Simulation summary

chalcopyrite MgSnSb₂, gap: HSE06, wavelength: 589, thickness: 500 by r2SCAN+rVV10 with independent particles and HSE06's gap -> spread in the absorption edge across light polarizations 0.08 eV, absorption coefficient at 589 nm 41.41 per μm, theoretical maximum solar cell efficiency for a film 500 nm thick 28.4 %, IPA optical dielectric constant 11.70